When HfZrCSb (space group P63mc) is calculated with r2SCAN, the ΔE_f is -0.90 eV atom⁻¹.
We ran HSE06 on Ta3W2Ti (space group Cmm2) and found that its ΔE_f is 0.02 eV atom⁻¹.